First-principles data

lead mercury selenide PbHgSe$_{2}$ (R-3m, rhombohedral) by SCAN (remark: doubtful: it includes the strain energy of another functional's geometry) -> energy difference ΔE with respect to the P3m1 phase 62.44 meV per atom